crystal  space group  system  theory  remark  result
tetragonal germanium(IV) oxide  -  gallium substituting for germanium next to an oxygen monovacancy, charge 0, spin 1/2, about Cs symmetry, nucleus: O with 3 Ge at 1.87 to 1.93 Å, 1.93 Å from the atom with the most spin, mean of 2 alike  r2SCAN on HSE06 geometries  this charge is never the stable one; in a test radical the isotropic part was over 25% off the all-electron value  isotropic ¹⁷O hyperfine coupling a -72.5 MHz; axial ¹⁷O hyperfine coupling b (A∥ = a + 2b) -8.01 MHz
bare Pd(111)  -  surface Pd atom (bonded to 9 Pd, and to Ru of the adsorbate; 0.1 Å above the adsorbate-free surface's top heavy atom; one of 2 alike) beside intact adsorbed Ru(EtCp)2, coverage 0.95 per nm²  r2SCAN ΔSCF on r2SCAN+rVV10 geometries  its lab check passed, but had no case like this; partly dissociated, with a bond stretched by over 18%  core-level Pd 3d5/2 binding energy (from the Fermi level, calibrated to one measured line) 335.14 eV; core-level Pd 3d5/2 binding-energy shift (relative to the substrate's own line) 0.05 eV; initial-state part of the Pd 3d5/2 shift (relative to the substrate's own line) -0.17 eV; final-state (screening) part of the Pd 3d5/2 shift (relative to the substrate's own line) 0.22 eV
cobalt monoaluminide  Pm3̄m, #221  under uniaxial compression along [111], all other stress components relaxed  DFT-r2SCAN  -  volume change (at 0.8% compressive strain) -0.5 %; volume change (at 2% compressive strain) -1.3 %; volume change (at 4% compressive strain) -2.7 %; volume change (at 6% compressive strain) -4.0 %; volume change (at 8% compressive strain) -5.3 %; volume change (at 10% compressive strain) -6.7 %
aqueous Ge-O scission with HF₂⁻ as the etching species (Ge(OGeH₃)(OH)₂-OGeH₃ cluster for GeO₂)  -  explicit solvation by 3 further H2O, 1 mol dm⁻³ etchant, by an associative mechanism  r2SCAN-D4/SMD//B3LYP-D4  this method missed its lab check; the change with temperature is unreliable  log10 of the Eyring rate per bond in s⁻¹ (80 °C, 1 mol/L of etchant) 7.4